Calculated properties

Compound, Symmetry, Theory, Lattice constant a [Å]
BSb, F-43m, vdW-DF-cx, 5.243